Zr3TiZn4 [P4/mmm] by r²SCAN → average net Bader charge per Zr atom 1.09 e, average net Bader charge per Ti atom 1.08 e, average net Bader charge per Zn atom -1.09 e
Sr2IrGa6 [P-3m1] by r²SCAN → average net Bader charge per Sr atom 1.32 e, average net Bader charge per Ir atom -1.37 e, average net Bader charge per Ga atom -0.21 e